self-diffusion in the molybdenum crystal lattice was studied in RPBE+D4 (remark: the same calculation in r2SCAN missed its lab check; its dispersion energy is unsure), where its Mo vacancy formation energy equals 3.40 eV.
Mo self-diffusion along the coincidence interface of Mo(110) with Si-terminated 3C-SiC(111) (near-coincidence 6:5 cell, rotated through 19.5°, SiC layer under 2.3% and 0.2% in-plane strain) was studied in r2SCAN meta-GGA (remark: this method missed its lab check; an idealized interface), where its Mo vacancy formation energy equals 1.09 eV and its self-interstitial formation energy in Mo equals 1.98 eV.